{"formula": "Cu at the Σ5 (001) twist grain boundary in bcc Mo", "case": "one solute atom per 0.99 nm²", "xc": "r²SCAN", "remark": "not checked against measurements", "free-surface segregation energy from a substitutional site in bulk Mo (negative if bound) (solute at its most stable site on either fracture surface) [eV]": -1.66}